With r²SCAN+rVV10, we obtain for LaAg2Sb2 (space group Cmcm) a ΔHf of -0.65 eV per atom.
Calculations on alpha-BiB₃O₆ (space group C2, no. 5) with DFT-r2SCAN yield a ΔHf of -2.29 eV per atom.
With r²SCAN+rVV10, we obtain for InSn2Te2Br (space group P21/m) a ΔHf of -0.41 eV per atom.
Calculations on Cd₆ZnS₇HCl (space group Pmn2₁, no. 31) with DFT-r2SCAN yield a ΔHf of -0.80 eV per atom.